First-principles data

compound & space group & case & functional & result \\
\hline
SnSi5C6 & P3m1 & N substituting for C (site 1 of 6), 5.56% N & DFT (PBE) & cell length a 3.170 Å; length of lattice vector c 15.66 Å; doped-site bond distance d_avg, averaged over the 4 nearest neighbours 1.951 Å; change in average atomic volume -0.570 % \\
CoCu₂ & Fm3̄m & (311)-oriented surface, 8.2 Å slab & r2SCAN meta-GGA & calculated bandgap energy 0.0 eV \\